Formula, Symmetry, Case, Method, Result, experimental value
K2NiF4-type Ca2SiO4, I4/mmm, +2% biaxial strain in the (100) plane, PBEsol, "minimum optical phonon frequency ω_min at the Γ point (imaginary modes negative) 181.1 cm^-1; average high-frequency dielectric constant 3.801; n_avg (long-wavelength limit, mean over directions) 1.950", "unstrained Ca2SiO4 (larnite): refractive index 1.715 (at 589 nm, single tabulated value)"
ZrNiCuSi2, I-4m2, +1.2% uniaxial strain along [100], r2SCAN, minimum optical phonon frequency ω_min at the Γ point (imaginary modes negative) 158.1 cm^-1, -
NaPSe2, R-3m, -, PET-OMat-S (machine-learned potential), minimum optical phonon frequency ω_min at the Γ point (imaginary modes negative) -60.63 cm^-1, -
Al2BaC2, No. 164, -, PET-MAD-S 1.6 (machine-learned potential), minimum optical phonon frequency ω_min at the Γ point (imaginary modes negative) 110.6 cm^-1, -
WGeSi, No. 107, -, PBEsol, minimum optical phonon frequency ω_min at the Γ point (imaginary modes negative) 186.0 cm^-1; phonon-limited basal-plane resistivity at 300 K 19.92 μΩ·cm; phonon-limited resistivity along the c axis at 300 K 11.47 μΩ·cm; electron-phonon coupling constant λ 0.116; electron MFP at 300 K 27.38 nm, -
MgZnCd2Te4, Cm, -, r2SCAN, "minimum optical phonon frequency ω_min at the Γ point (imaginary modes negative) 31.51 cm^-1; average high-frequency dielectric constant 6.854; n_avg (long-wavelength limit, mean over directions) 2.618", -
Cs6Te2SeS, P3, on the lattice of Fr6Te2SeS, PBEsol, minimum optical phonon frequency ω_min at the Γ point (imaginary modes negative) 38.18 cm^-1, -
InGaSe2I2, Cm, +0.75% biaxial strain in the (010) plane, rVV10, minimum optical phonon frequency ω_min at the Γ point (imaginary modes negative) 28.50 cm^-1, -